1. bare Mo(110) vs. β-Si3N4(0001) (6.0 nm⁻² OH, 6.0 nm⁻² NH), initial uptake of Mo(C6H6)2 with no inhibitor, P_prec = 10 Pa: transition-state theory on r2SCAN+rVV10 (no better than guessing on published processes) (remark: this method missed its lab check on sticking probabilities; first steps on ideal surfaces, not a film's selectivity; the limits are for a further step that takes 1 s or no time; the slab has a lower form; this approach missed its lab check on selectivity; uptake on Mo(110) may be too high; uptake on hydroxylated Si3N4 may be too low) lower limit of log10 of the uptake rate on Mo(110) over that on hydroxylated Si3N4 (250 °C) 13.4, lower limit of log10 of the uptake rate on Mo(110) over that on hydroxylated Si3N4 (350 °C) 11.9, upper limit of log10 of the uptake rate on Mo(110) over that on hydroxylated Si3N4 (250 °C) 16.3, upper limit of log10 of the uptake rate on Mo(110) over that on hydroxylated Si3N4 (350 °C) 16.5